Computed values

La₂O₆S (No. 15) | r²SCAN, with polar phonons by Feynman's polaron | mass of the electrons' large polaron: 5.302 mₑ